DFT results

Crystal	Space group	Method	Result
rhombohedral GaLuO₃	R3c, #161	DFT-PBEsol	G_VRH 71.38 GPa; Hill-averaged Young's modulus 186.4 GPa; c11 315.1 GPa; c12 167.2 GPa; c13 93.13 GPa; c33 185.9 GPa
monoclinic Pt₆LiPd₃	Pm, #6	PET-OMat-S (machine-learned potential)	G_VRH 58.98 GPa; Hill-averaged Young's modulus 160.4 GPa; maximum zone-centre vibrational frequency of the computational cell 379.2 cm⁻¹; mixing energy relative to Pt₃Pd₂ and Pt₃Li₂ in the R-3m structure -25.69 meV/atom
orthorhombic SnSi₄Ge₂C₃	Imm2, #44	PET-OMAD-S (machine-learned potential)	G_VRH 70.87 GPa; Hill-averaged Young's modulus 178.6 GPa; maximum zone-centre vibrational frequency of the computational cell 734.3 cm⁻¹; mixing energy relative to SnSi₄Ge₅ and SnSi₄C₅ in the Imm2 structure 293.4 meV/atom
trigonal HfTa₂Si₉C₁₂	P31m, #157	PET-OMat-S (machine-learned potential)	G_VRH 78.96 GPa; Hill-averaged Young's modulus 208.1 GPa; maximum zone-centre vibrational frequency of the computational cell 825.5 cm⁻¹; mixing energy relative to TaSi₃C₄ and HfSi₃C₄ in the P3m1 structure -6.078 meV/atom
tetragonal ordered Hf₀.₅Zr₀.₅GeO₄	I-4, #82	SevenNet-0 (machine-learned potential)	G_VRH 79.62 GPa; Hill-averaged Young's modulus 211.9 GPa; maximum zone-centre vibrational frequency of the computational cell 725.0 cm⁻¹; mixing energy relative to HfGeO₄ and ZrGeO₄ in the I41/a structure 0.339 meV/atom; Poisson's ratio (Hill) 0.331; longitudinal sound speed in the polycrystalline material 6.689 km s⁻¹
orthorhombic Sb₂SeSI₂	Pmc2₁, #26	SevenNet-0+D3(BJ) (machine-learned potential)	G_VRH 8.05 GPa; Hill-averaged Young's modulus 21.34 GPa; maximum zone-centre vibrational frequency of the computational cell 257.5 cm⁻¹; mixing energy relative to SbSeI and SbSI in the Pnma structure 4.374 meV/atom; Poisson's ratio (Hill) 0.326
monoclinic ordered NiGe₀.₅Si₀.₅	P2₁/m, #11	PET-OMat-S (machine-learned potential)	G_VRH 55.49 GPa; Hill-averaged Young's modulus 147.7 GPa
CrNb2CN2	Immm	SevenNet-l3i5 (machine-learned potential)	G_VRH 84.81 GPa; Hill-averaged Young's modulus 223.5 GPa; Poisson's ratio (Hill) 0.318; longitudinal sound speed in the polycrystalline material 6.547 km s⁻¹; polycrystalline shear wave velocity 3.385 km s⁻¹; Debye temperature from elastic constants 517.1 K
orthorhombic ordered Ta₀.₂₅Nb₀.₇₅O₂	Cmmm, #65	MACE-MPA-0 (machine-learned potential)	G_VRH 75.38 GPa; Hill-averaged Young's modulus 204.7 GPa; Poisson's ratio (Hill) 0.357; longitudinal sound speed in the polycrystalline material 7.141 km s⁻¹; polycrystalline shear wave velocity 3.363 km s⁻¹; Debye temperature from elastic constants 489.5 K
monoclinic InZnSiN₃	Cc, #9	PET-OMat-S (machine-learned potential)	G_VRH 84.91 GPa; Hill-averaged Young's modulus 215.8 GPa; maximum zone-centre vibrational frequency of the computational cell 838.3 cm⁻¹; Poisson's ratio (Hill) 0.271; longitudinal sound speed in the polycrystalline material 6.894 km s⁻¹; polycrystalline shear wave velocity 3.865 km s⁻¹
rhombohedral ZnSiPAs	R3m, #160	PET-OMat-S (machine-learned potential)	G_VRH 40.44 GPa; Hill-averaged Young's modulus 100.8 GPa; c11 133.9 GPa; c12 51.01 GPa; c13 24.34 GPa; c33 131.6 GPa
rhombohedral CuZnSe₂	R3m, #160	PET-OMAD-S (machine-learned potential)	G_VRH 15.94 GPa; Hill-averaged Young's modulus 44.37 GPa; c11 94.04 GPa; c12 57.26 GPa; c13 53.55 GPa; c33 100.8 GPa
rhombohedral Al₂NP	R3m, #160	PET-OMat-S (machine-learned potential)	G_VRH 60.94 GPa; Hill-averaged Young's modulus 154.3 GPa; c11 184.2 GPa; c12 52.64 GPa; c13 67.71 GPa; c33 265.8 GPa
orthorhombic ordered Hg₀.₄Zn₀.₆S₀.₈Se₀.₂	Imm2, #44	Stillinger-Weber (force field)	G_VRH 23.16 GPa; Hill-averaged Young's modulus 62.95 GPa; Poisson's ratio (Hill) 0.359; longitudinal sound speed in the polycrystalline material 4.202 km s⁻¹; polycrystalline shear wave velocity 1.971 km s⁻¹; Debye temperature from elastic constants 234.3 K
tetragonal W₄Ag	I4/mmm, #139	MACE-MPA-0 (machine-learned potential)	G_VRH 79.66 GPa; Hill-averaged Young's modulus 213.4 GPa; c11 310.4 GPa; c12 203.0 GPa; c13 169.7 GPa; c33 295.0 GPa
Sn3Si5	P-43m	GFN1-xTB (tight binding)	G_VRH 25.78 GPa; Hill-averaged Young's modulus 69.17 GPa; maximum zone-centre vibrational frequency of the computational cell 436.6 cm⁻¹; ΔH_mix from the Fd-3m end members Si and Sn 144.6 meV/atom